According to HSE06 hybrid DFT, a substitutional P impurity at the Mg site (P_Mg) in ordered Mg0.5Zn0.5Se in P-4m2 (chemically ordered alloy) has a P–Se nearest-neighbour bond length for charge -1 of 2.40 angstrom and a P off-site displacement, q = -1 of 0.87 angstrom.